Computed values

r2SCAN+rVV10 predicts that C9H9CuNO2S [P-1] has a VB1–VB2 splitting in the spin channel of the VBM of 0.00 eV.

r2SCAN gives Sr2Mn2O4Te [Pnma] a VB1–VB2 splitting in the spin channel of the VBM of 0.28 eV.